{"compound": "triclinic C₁₃H₁₆N₂S", "space_group": "P-1", "method": "r²SCAN+rVV10", "average QTAIM charge of C [e]": 0.13, "average QTAIM charge of H [e]": 0.07, "average QTAIM charge of N [e]": -1.30, "average QTAIM charge of S [e]": -0.11}
{"compound": "monoclinic lanthanum hafnium fluoride LaHfF₇", "space_group": "P2₁", "method": "DFT (r2SCAN)", "average QTAIM charge of La [e]": 2.44, "average QTAIM charge of Hf [e]": 2.94, "average QTAIM charge of F [e]": -0.77}
{"compound": "KEuFe4P4", "space_group": "P4/mmm", "method": "DFT (r2SCAN)", "average QTAIM charge of K [e]": 0.80, "average QTAIM charge of Eu [e]": 1.43, "average QTAIM charge of Fe [e]": 0.50, "average QTAIM charge of P [e]": -1.06}
{"compound": "orthorhombic Mg₃(AsO₄)₂ (magnesium arsenate)", "space_group": "Cmce", "method": "DFT (r2SCAN)", "average QTAIM charge of Mg [e]": 1.77, "average QTAIM charge of As [e]": 2.85, "average QTAIM charge of O [e]": -1.38}
{"compound": "C8H14CaN4O8S2", "space_group": "P-1", "method": "r²SCAN+rVV10", "average QTAIM charge of Ca [e]": 1.69, "average QTAIM charge of C [e]": 0.85, "average QTAIM charge of O [e]": -1.27, "average QTAIM charge of N [e]": -1.33, "average QTAIM charge of H [e]": 0.51, "average QTAIM charge of S [e]": -0.08}
{"compound": "monoclinic CsOH·3H₂O", "space_group": "P2₁/c", "method": "r²SCAN+rVV10", "average QTAIM charge of Cs [e]": 0.91, "average QTAIM charge of O [e]": -1.32, "average QTAIM charge of H [e]": 0.62}
{"compound": "rhombohedral potassium lanthanum cerium sulfide K₄La₃CeS₈", "space_group": "R-3m", "method": "r²SCAN+rVV10", "average QTAIM charge of K [e]": 0.81, "average QTAIM charge of La [e]": 1.92, "average QTAIM charge of Ce [e]": 1.89, "average QTAIM charge of S [e]": -1.36}
{"compound": "YSc2Pt2In3", "space_group": "Amm2", "method": "DFT (r2SCAN)", "average QTAIM charge of Y [e]": 1.66, "average QTAIM charge of Sc [e]": 1.60, "average QTAIM charge of Pt [e]": -1.82, "average QTAIM charge of In [e]": -0.41}
{"compound": "SiAsTe3", "space_group": "R-3", "method": "r²SCAN+rVV10", "average QTAIM charge of Si [e]": 0.68, "average QTAIM charge of As [e]": 0.27, "average QTAIM charge of Te [e]": -0.32}
{"compound": "trigonal MgCu₈Sn₃ intermetallic", "space_group": "P3m1", "method": "DFT (r2SCAN)", "average QTAIM charge of Mg [e]": 1.61, "average QTAIM charge of Cu [e]": -0.24, "average QTAIM charge of Sn [e]": 0.11}
{"compound": "orthorhombic Au₂BaGeSe₄", "space_group": "I222", "method": "r²SCAN+rVV10", "average QTAIM charge of Ba [e]": 1.53, "average QTAIM charge of Au [e]": -0.04, "average QTAIM charge of Ge [e]": 1.01, "average QTAIM charge of Se [e]": -0.61}
{"compound": "hexagonal Zr₃Ta₂Ga₃ intermetallic", "space_group": "P6₃/mcm", "method": "DFT (r2SCAN)", "average QTAIM charge of Zr [e]": 1.17, "average QTAIM charge of Ta [e]": 0.41, "average QTAIM charge of Ga [e]": -1.45}